{"formula": "INT3 of Ta-O bond cleavage in the TaO(OH)2-OTaO(OH)2 cluster model of Ta2O5 by H3PO4 in aqueous solution", "case": "6 further explicit waters, etchant at 1 mol/L, a path on which the metal first binds the new group; at this point: with the bond whole and a new group other than water on the metal", "xc": "B3LYP-D4/C-PCM", "r(Ta–O_leaving) [Å]": 2.330}
{"formula": "SiO2 on the polar faces of GaN", "case": "N vacancy with added O (charge -1; 1.4 Å into the GaN from the interface at the Ga face (0001) of GaN; nearest its centre are O at 0.0 Å, Ga at 1.9 Å and Ga at 1.9 Å) in a stack", "xc": "PBEsol on HSE06 geometries", "remark": "atoms' shifts narrowly missed their lab check; one small model of the interface", "initial-state N 1s BE shift due to the defect for the atom with the lower of 2 distinct values 3.2 Å from its center [eV]": -0.42, "defect-induced N 1s BE shift without final-state effects (one atom 3.2 Å from the defect center, higher signed value of the 2 site types there) [eV]": -0.20, "initial-state O 1s XPS shift produced by the defect at a single atomic site 3.3 Å from its center [eV]": -0.29, "initial-state N 1s XPS shift produced by the defect at a single atomic site 3.3 Å from its center [eV]": -0.32, "initial-state Ga 2p XPS shift produced by the defect at a single atomic site 3.4 Å from its center [eV]": -0.26, "initial-state N 1s XPS shift produced by the defect at a single atomic site 3.4 Å from its center [eV]": -0.74}
{"formula": "In dangling bond (back-bonded to two P and one O) near the Al2O3/In-terminated InP(001) interface", "case": "0.4 Å into the InP from interface 2, the lower cation-terminated (001) face of InP against Al2O3, total charge 0, reaction: among the atoms of In-H + HF, a step that breaks In-H, In-F, In-F and O-H and forms In-F and H-H", "xc": "r2SCAN", "remark": "one path at one site in one model; a more direct path may be much lower; only H's modes are counted, with one too many at the saddle; not checked against measurements", "zero-point energy correction to the forward activation energy, with hydrogen [eV]": -0.104, "zero-point correction to the forward migration or reaction barrier for ²H [eV]": -0.074, "zero-point energy correction to the reverse barrier for hydrogen [eV]": -0.008, "ΔZPE of the reverse barrier with deuterium [eV]": -0.006, "change in reaction energy due to zero-point energy, for hydrogen [eV]": -0.096, "reaction ZPE change, products minus reactants, with D [eV]": -0.068}
{"formula": "gas-phase reaction of SiH3N(CH3)2 with H2O2 giving SiH2(N(CH3)2)(OOH) and H2", "xc": "ωB97X-D3(BJ)", "Si–O internuclear separation for the new bond in the first-listed product [Å]": 1.69, "Mayer bond order (MBO) of the newly formed Si–O bond in the first product": 1.11, "Si Hirshfeld charge (first product) [e]": 0.40, "bond length d_H-H (new bond in product 2) [Å]": 0.76, "H–H Mayer bond order (newly formed bond, second product)": 1.00}
{"formula": "the aqueous cleavage of the Si-O bond of Si(OSiH3)2(O⁻)-OSiH3 (a cluster model of SiO2 in an alkali) by HF2⁻", "case": "3 further explicit waters, etchant at 1 mol/L, associative path", "xc": "r²SCAN-D4/SMD//B3LYP-D4", "remark": "this method missed its lab check; continuum solvation is poor at so high a charge", "Gibbs free energy of the reactant complex relative to the separated reactants at 25 °C [kJ mol⁻¹]": -6.4, "Gibbs free energy of the first transition state (Si-F bond formation) relative to the separated reactants at 25 °C [kJ mol⁻¹]": 9.1, "Gibbs free energy of the intermediate (adduct) relative to the separated reactants at 25 °C [kJ mol⁻¹]": -9.9, "ΔG_TS2 relative to the free reactants (Si-O breaking, T = 25 °C) [kJ mol⁻¹]": 36.0, "ΔG(separated reactants → product complex) at 25 °C [kJ mol⁻¹]": 0.7}
{"formula": "uncovered Ir(111) surface", "case": "reaction OMe* → O* + CH3* (ligand's decomposition on a metal; following MeOH → OMe* + H), in-plane supercell area 1.02 nm²", "xc": "RPBE//r²SCAN+rVV10", "remark": "not checked against measurements", "energy of reaction [eV]": -0.13, "reaction energy to the product, at the best site found [eV]": -0.44}
{"formula": "dissociation of adsorbed RhCl3 into adsorbed RhCl2 and Cl on H-precovered Rh(111) (11.9 H atoms per nm²)", "case": "slab cell with a surface area of 1.01 nm²", "xc": "optB88-vdW//rev-vdW-DF2", "remark": "the same calculation in rev-vdW-DF2 missed its lab check on clean surfaces' barriers", "intrinsic activation energy of the surface step, from the adsorbed reactant [eV]": 0.27, "Ea,app (from the gas-phase reactant) [eV]": -3.48}
{"formula": "pristine (111) facet of Al", "case": "ordered monolayer of the thiol C11H22S (R-SH → RS* + ½ H2, R = undec-10-enyl), 3.63 × 10¹⁴ molecules/cm², 1 per cell", "xc": "optB88-vdW on rev-vdW-DF2 geometries", "remark": "not checked against measurements; a thicker slab binds a little more weakly", "monolayer formation energy per molecule from the uncoated substrate and the vapor (negative values favorable) [eV]": -2.42}
{"formula": "fcc Cu Σ11 (332)[1-10] symmetric tilt grain boundary containing Ta solute", "case": "area per solute atom of 1.20 nm²", "xc": "RPBE", "remark": "only its sign in r2SCAN was checked against measurements", "Rice-Wang strengthening energy per solute atom (positive = strengthening, negative = embrittling), solute in its most stable site on either fracture surface [eV]": 0.12}
{"formula": "t-HfO2:Sc (P42/nmc) with 12.5% Sc on the cation sublattice and 3.12% charge-compensating V_O on the O sublattice", "case": "polar-phase (111) in-plane lattice, ε∥ = 0%, this phase in its lowest-energy epitaxial orientation, single quasirandom Hf28Sc4O62 supercell", "xc": "PBEsol", "remark": "the same calculation in r2SCAN+rVV10 missed its lab check; the tetragonal cell is distorted, and is tetragonal only on average", "ΔE vs. polar Pca21 film [meV per formula unit]": 11.3}
{"formula": "ruthenium (10-10) surface, bare before adsorption, with 13.1 × 10¹⁴ S atoms/cm² adsorbed", "case": "0.92 nm² slab cell", "xc": "r²SCAN+rVV10", "remark": "a rebuilt layer, which a real surface needn't reach; r2SCAN+rVV10's magnetism here may be an artefact", "pre-modification mean Bader charge of surface Ru that becomes bonded to 2 added S [e]": -0.03, "q_Ru from Bader analysis, averaged over surface Ru with 2 bonded added S, after modification [e]": 0.22, "avg. Ru-Ru back bond length, surface before modification, intact bonds, surface Ru with 2 added S [Å]": 2.640, "dbb(Ru–Ru), mean over intact back bonds, after modification, surface Ru bonded to 2 added S [Å]": 2.673}
{"formula": "the gas-phase silylation Ni(tmeda)Cl2 + SiH4 → Ni(tmeda)(SiH3)Cl + HCl", "case": "tmeda: tetramethylethylenediamine", "xc": "transition-state theory with Eckart tunneling on ωB97M-V//ωB97X-D3(BJ)", "remark": "not checked against measurements; needs a change of spin, so may be far slower", "log_10 Pr (reaction probability per collision, triplet path, HPL, 100 °C)": -26.1, "log_10 Pr (reaction probability per collision, triplet path, HPL, 200 °C)": -21.4, "log_10 Pr (reaction probability per collision, triplet path, HPL, 300 °C)": -18.4, "log_10 Pr (reaction probability per collision, triplet path, HPL, 400 °C)": -16.2}
{"formula": "bilayer of MoSiGeN4 (N-Si-N-Mo-N-Ge-N from the bottom) on WSi2N4 in AbBcBbA BaAcAaB stacking", "case": "stacking sequence read from the bottom up, capital letters denote anions, lattice-matched by strain", "xc": "HSE06 on r²SCAN+rVV10 geometries", "remark": "not checked against measurements", "VBM at Γ relative to the vacuum level above [eV]": -6.040, "wavefunction weight on layer 1 from the bottom at the valence band edge Ev [%]": 97, "wavefunction weight on layer 2 from the bottom at the valence band edge Ev [%]": 3, "conduction band edge at K with respect to the vacuum level above the slab [eV]": -4.216, "layer 1 contribution to the CBM (layers counted from the bottom) [%]": 0.00, "layer 2 contribution to the CBM (layers counted from the bottom) [%]": 100}
{"formula": "gaseous Se(OH)(OiPr)", "case": "name: hydroxo(isopropoxo)selenium", "xc": "G0W0@ωB97X-D3(BJ)//ωB97X-D3(BJ)", "binding energy of the occupied level numbered 1 from the HOMO, degenerate sets counted once [eV]": 8.8, "binding energy of the occupied level numbered 2 from the HOMO, degenerate sets counted once [eV]": 10.8, "binding energy of the occupied level numbered 3 from the HOMO, degenerate sets counted once [eV]": 11.4, "binding energy of the occupied level numbered 4 from the HOMO, degenerate sets counted once [eV]": 12.4, "binding energy of the occupied level numbered 5 from the HOMO, degenerate sets counted once [eV]": 12.9, "binding energy of the occupied level numbered 6 from the HOMO, degenerate sets counted once [eV]": 13.4}
{"formula": "ZrO2 in the tetragonal P42/nmc phase with 6.25% calcium and 6.25% molybdenum substitution on the cation sublattice", "case": "zero pressure, one Zr28Ca2Mo2O64 SQS", "xc": "HSE06 on r²SCAN+rVV10 geometries", "remark": "not checked against measurements", "HOMO offset relative to the polar orthorhombic Pca2_1 phase, with levels aligned at the anions [eV]": -0.09, "anion-aligned conduction band edge, with the polar Pca21 phase's conduction band edge as zero [eV]": 0.21}
{"formula": "O dangling bond (backed by one Al) with added H near the interface of amorphous Al2O3 on monolayer MoS2", "case": "0.3 Å into the a-Al2O3 from interface 2", "xc": "HISS", "remark": "one site in one model; shallow levels aren't counted; a lower structure may be missing; a form with H as a separate proton is probably lower", "equilibrium defect charge for any Fermi-level position within the band gap of monolayer MoS2 [e]": 0.00}
{"formula": "hydroxylated anatase TiO2(001) slab with 4.7 terminally bound OH per nm² of surface", "case": "Hf atom (bonded to 4 F, and to 3 O of the surface) of intact adsorbed HfF4, surface concentration Γ = 0.78 nm⁻²", "xc": "r²SCAN ΔSCF on r²SCAN+rVV10 geometries", "remark": "not checked against measurements; the real surface's full reconstruction is left out; less sure for a transition metal in a compound", "Hf 4f7/2 CLS relative to Hf coordinated to 4 F in an isolated HfF4 molecule [eV]": -2.39, "initial-state contribution to the Hf 4f7/2 core-level shift relative to Hf bonded to 4 F in gas-phase HfF4 [eV]": -0.06, "screening term in ΔEB(Hf 4f7/2) relative to Hf bound to 4 F in HfF4(g) [eV]": -2.33}
{"formula": "gas-phase dissociative ionization e⁻ + YCp2Br → YCpBr + Cp⁺ + 2 e⁻", "xc": "B2GP-PLYP-D3(BJ)//ωB97X-D3(BJ)", "remark": "not checked against measurements", "reaction threshold energy from thermochemistry at 0 K [eV]": 12.87}
{"formula": "zinc-blende GaAs", "sg": "F-43m", "case": "Sb on Ga's site, in its lowest form at each charge", "xc": "r2SCAN", "ε(+/0) − Ev [eV]": 0.84, "∂(ε(+1/0) − E_VBM)/∂P [meV/GPa]": 18, "pressure coefficient of EC − ε(+1/0) [meV/GPa]": 92}
{"formula": "HF/H3PO4 cleavage of the Si-O bond in Si(OH)2F-OH in water", "case": "3 additional explicit water molecules, 1 M preassociated etchant, associative pathway", "xc": "PBE0-D3(BJ)/SMD//B3LYP-D4", "remark": "this method missed its lab check", "ΔG(separated reactants → product complex) at 25 °C [kJ mol⁻¹]": -6.7}
{"formula": "Ge(111):Cl with one Cl per top Ge", "case": "etch step (*Ge)GeCl3 + *Ge-Cl → *Ge-*Ge + GeCl4(g), where the two that stay were already bonded before the step (GeCl4 leaving, with a neighbour's Cl; once the site has reacted with 2 HCl), 1.25 nm² slab cell", "xc": "rev-vdW-DF2//r²SCAN+rVV10", "remark": "r2SCAN+rVV10 missed its lab check on desorption; includes the strain of a crowded layer", "reaction energy including product desorption [eV]": -0.06}
{"formula": "TiTaN2", "sg": "I41/amd, no. 141", "case": "V_Ta–F complex, F next to 6 N and 2 Ta and 1 Ti, one Ti atom moved from its own site to a site of Ta, including the vacancy's formation, F taken from HF with release of H2, removed Ta referred to the pure element", "xc": "r²SCAN+rVV10 on rescaled r²SCAN geometries", "remark": "not checked against measurements; the real crystal is probably full of vacancies, unlike this ideal one", "solution energy E_sol excluding zero-point energy [eV]": 1.72, "solution energy E_sol with r²SCAN ZPE [eV]": 1.68}
{"formula": "amorphous SiO2 of ordinary density, built by bond switching", "case": "reaction Si-O + HCl → Si-Cl + H-O of one molecule with one Si-O bond, at one 1.61 Å bond picked as typical, with the attacked Si bonded to 4 O, and the leaving O to 2 Si at an angle of 146° to the bond", "xc": "r²SCAN+rVV10", "remark": "not checked against measurements; the glass is a bond-switching model", "encounter complex energy relative to the infinitely separated molecule and glass [eV]": 0.67}
{"formula": "bixbyite In2O3", "sg": "Ia-3", "case": "N on O's site next to Si on In's site, in its lowest form at each charge", "xc": "DD-r²SCAN", "remark": "not checked against measurements", "ε(4+/3+) − Ev [eV]": 1.44, "∂(ε(+4/+3) − E_VBM)/∂P [meV/GPa]": -60, "pressure coefficient of EC − ε(+4/+3) [meV/GPa]": 95}
{"formula": "ordered Hf0.5Zr0.5O2", "sg": "Pc, no. 7", "case": "Al_Hf center, μ_tot(q = +1) = 2 μB, μ_tot(q = 0) = 1 μB", "xc": "HSE06", "remark": "the same atoms are lower as another defect; from an extrapolated curve; such values missed their lab check", "reorganization energy in charge state +1, from the optimized geometry of charge state 0 [eV]": 1.04, "electron–phonon coupling strength (Huang–Rhys factor) in charge state +1, from the geometry of charge state 0": 33}
{"formula": "one Ar atom on free-standing graphene with a four-atom hole (one C and its three neighbours)", "xc": "transition-state theory on r²SCAN+rVV10", "remark": "not checked against measurements; assumes that the spin changes freely; rough, by a factor of ten or more; no tunnelling", "log10 of the crossing frequency in s⁻¹ through a single pore from the gas at 1 bar, 25 °C": -76.0, "common logarithm of the kinetic prefactor in s⁻¹ for transmission through one opening from gas at 1 bar and 25 °C": 5.1, "log10 of the crossing frequency in s⁻¹ through a single pore from the gas at 1 bar, 400 °C": -30.5, "common logarithm of the kinetic prefactor in s⁻¹ for transmission through one opening from gas at 1 bar and 400 °C": 5.4}
{"formula": "amorphous Ga-Zn oxide (Ga:Zn = 5:1)", "case": "Zn atom (bonded to 4 O; 3.23 Å from the defect) at interstitial H (charge -1; as H on metal; nearest metals Ga at 1.6 Å, Zn at 2.0 Å, Ga at 3.1 Å, Zn at 3.1 Å and Zn at 3.2 Å)", "xc": "HSE06 on r²SCAN geometries", "remark": "such values missed their lab check; a learned potential made the glass; usually not the lowest form at this charge; includes a lasting rearrangement of the glass", "electric quadrupole interaction constant C_Q(⁶⁷Zn) [MHz]": -14.8}
{"formula": "stibnite Sb2S3", "sg": "Pnma, no. 62", "case": "Pt_i center", "xc": "DD-RSH-CAM", "distance between Pt and its nearest neighbor S in the +4 charge state [Å]": 2.41, "distance between Pt and its nearest neighbor S in the +2 charge state [Å]": 2.34, "distance between Pt and its nearest neighbor S in the 0 charge state [Å]": 2.20, "distance between Pt and its nearest neighbor S in the -2 charge state [Å]": 2.41}
{"formula": "amorphous multicomponent oxide with In, Ga and Zn cations in a mole ratio of 3:1:2", "case": "O atom (bonded to 2 In and 1 Zn; 3.72 Å from the defect) at interstitial H (charge -1; as a hydroxyl; nearest metals In at 2.5 Å, In at 2.6 Å, Zn at 2.6 Å, Zn at 2.7 Å and Zn at 2.7 Å)", "xc": "r2SCAN", "remark": "not checked against measurements; a learned potential made the glass; metals trap two of the electrons, and in HSE06 such forms are almost never as stable as charge +1; includes a lasting rearrangement of the glass; without the cell's charged background, about 0.2 eV higher per unit of positive charge; with the core hole its sign may differ", "O 1s binding energy shift in the initial-state approximation, relative to the O mean in the pristine film [eV]": -0.35, "initial-state O 1s core-level binding energy shift relative to the same atom in the defect-free structure [eV]": 0.16}
{"formula": "a-GaZnO (Ga:Zn = 2:1)", "case": "O atom (bonded to 3 Ga; to 4 Ga without the defect; 2.69 Å from the defect) at interstitial H (charge +1; as a hydroxyl; nearest metals Ga at 2.4 Å, Ga at 2.6 Å, Zn at 2.6 Å, Ga at 2.6 Å and Zn at 3.2 Å)", "xc": "r2SCAN", "remark": "not checked against measurements; a learned potential made the glass; without the cell's charged background, about 0.2 eV higher per unit of positive charge; with the core hole its sign may differ", "O 1s binding energy shift in the initial-state approximation, relative to the O mean in the pristine film [eV]": 0.11, "initial-state O 1s core-level binding energy shift relative to the same atom in the defect-free structure [eV]": -0.11}
{"formula": "CoSi2", "sg": "Fm-3m, no. 225", "case": "(210)-oriented surface, C1 (fluorite) structure, 15.4 Å slab, 1×1 relaxed cell, cleavage between planes spaced 0.59 Å, asymmetric slab with Co outermost on one face and Si on the other, Si-terminated face, deeper Si site at 2.26 Å below the top atom", "xc": "r2SCAN", "remark": "r2SCAN probably overstates the clean faces' magnetism", "z − z_bulk (z along the outward surface normal) [Å]": 0.00, "in-plane shift Δr∥ from the bulk lattice site [Å]": 0.05, "QTAIM atomic charge [e]": 0.67, "shortest silicon-cobalt distance [Å]": 2.29}
{"formula": "pristine (111) facet of Ni", "case": "ordered monolayer of the phosphonic acid C18H39O3P (R-PO(OH)2 → RPO3* + H2, R = octadecyl), 3.21 × 10¹⁴ molecules/cm², 1 per cell", "xc": "rev-vdW-DF2", "remark": "this kind of calculation missed its lab check; such changes were mostly too negative", "work-function modification Δϕ due to the coating [eV]": -0.93}